Computed values

formula & symmetry & system & theory & remark & result \\
\hline
MgO & - & point defect As$_{\mathrm{Mg}}$, q = +1, defect density 1×10²⁰ cm⁻³, RTA at 300 K, without phonon-carrier scattering & PBEsol (partly with r2SCAN force constants) + T-matrix and Boltzmann transport & the same calculation in r2SCAN missed its lab check on dopants that give free carriers; the defect's scattering is probably a little low & frequency at which the cumulative κ$_{L}$ reaches 50% of its total 6.2 THz; phonon mean-free-path threshold below which 50% of heat conduction occurs 29 nm \\
epitaxial In$_{0.5}$Al$_{0.5}$As on In$_{0.5}$Ga$_{0.5}$As(001) with no misfit strain relaxation & - & As atom (bonded to 2 Ga at 2.49 Å and 2 In at 2.62 Å; 9.5 Å into the In0.5Ga0.5As from the interface) in a stack & r2SCAN ΔSCF on HSE06 geometries & atoms' shifts narrowly missed their lab check; one small model of the interface; the alloy is an ordered stand-in & core-level shift (CLS) of As 3d from its mean binding energy at interior sites of the In$_{0.5}$Ga$_{0.5}$As 0.00 eV \\
amorphous In-Ga-Zn oxide (In:Ga:Zn = 1:1:2) & - & O atom (bonded to 2 Ga and 1 Zn at 1.84 to 2.04 Å), defect-free, quenched sample 3 & r2SCAN with semicore states & such values missed their lab check; a learned potential made the glass & nuclear quadrupole coupling constant C_Q of ¹⁷O 5.02 MHz \\
amorphous In-Ga mixed oxide with a molar In-to-Ga ratio of 1:1 & - & In atom (bonded to 5 O; 3.72 Å from the defect) at an O vacancy holding one H (charge -1; as H on metal; the missing O was bonded to 1 In and 2 Ga; nearest metals In at 1.5 Å, Ga at 1.7 Å, Ga at 2.7 Å, Ga at 3.5 Å and In at 3.7 Å) & LAK on r2SCAN geometries & such values missed their lab check, which had only other elements; a learned potential made the glass; metals trap two of the electrons, and in HSE06 such forms are almost never as stable as charge +1 & indium-115 quadrupolar coupling C_Q 148 MHz \\
cation–anion codoped Pca2₁ ZrO$_{2}$ (Gd on 12.5% of cation sites, F on 6.25% of anion sites) & - & no applied stress, one SQS realization with cell contents Zr$_{28}$Gd$_{4}$O$_{60}$F$_{4}$ & r²SCAN & - & mean strain-clamped static permittivity, electronic plus ionic 25.1; static dielectric constant along the long a axis at fixed strain 21.5; ε$_{22}$^S (static) 26.4; static k value along the polar c axis at fixed strain 27.4 \\
reaction 5/2 [Al(N(CH3)2)3]2(g) + TiI4(g) → TiAl(s) + 4 Al(N(CH3)2)2I(g) + 7/2 HN(CH3)2(g) + 7/2 CH3NCH2(g) & - & - & rev-vdW-DF2 & this method missed its lab check, putting depositions too far uphill & reaction energy (electronic) 10.23 eV; reaction free energy at 200 °C with each gas at 1 bar 3.21 eV; reaction free energy at 300 °C with each gas at 1 bar 1.85 eV; reaction free energy at 400 °C with each gas at 1 bar 0.50 eV \\
CH3CH adsorbed on Ni-terminated δ-Ni2Si(100) (axes b < a < c) & - & - & r2SCAN+rVV10//rev-vdW-DF2 & the same calculation in rev-vdW-DF2 missed its lab check & E$_{f}$ (vs. CH$_{4}$(g), H$_{2}$(g)) 1.65 eV \\
amorphous Al2O3 between Ru(0001) electrodes & - & model's 4 Al atoms bonded to three O and two Ru in the amorphous Al2O3 in a stack & PBEsol on r2SCAN geometries & atoms' shifts narrowly missed their lab check; one small model of the interface; the stack has a lower, rebuilt form; the shift's zero is unsure by a few tenths of an eV; the frozen core made Al's shifts 12% off in test molecules & avg. initial-state Al 2p BE shift vs. the mean BE in a-Al$_{2}$O$_{3}$, 3–5.5 Å from the metal 0.05 eV; lower end of the range of initial-state Al 2p XPS shifts relative to the mean line 3 to 5.5 Å away from the metal in amorphous Al$_{2}$O$_{3}$ -0.01 eV; upper end of the range of initial-state Al 2p XPS shifts relative to the mean line 3 to 5.5 Å away from the metal in amorphous Al$_{2}$O$_{3}$ 0.09 eV \\
alpha-Al$_{2}$O$_{3}$ & R$\bar{3}$c & point defect F$_{\mathrm{O}}$, charge state 0, total spin 1/2, approximate point group C2 & r2SCAN on HSE06 geometries & this charge is never the stable one & total spin population on the Al atoms 0.50 electrons; total spin population on the F atoms 0.16 electrons; total spin population on the O atoms 0.34 electrons \\
gaseous Hf(EtCp)(NMe2)2 & - & name: bis(dimethylamido)(ethylcyclopentadienyl)hafnium & ωB97M-V without VV10//ωB97X-D3(BJ) & - & magnitude of the dipole moment 0.57 D \\
the gas-phase dissociation GeCl3(NEt2)⁻ → GeCl3 + NEt2⁻ & - & - & ωB97M-V//ωB97X-D3(BJ) & not checked against measurements & ΔE$_{diss}$(0 K) 3.77 eV \\
beta-ZrSi & Cmcm & - & optB88-vdW//rev-vdW-DF2 & not checked against measurements & ΔG$_{f}$(200 °C), harmonic approximation -0.839 eV/atom; ΔG$_{f}$(300 °C), harmonic approximation -0.833 eV/atom; ΔG$_{f}$(400 °C), harmonic approximation -0.828 eV/atom \\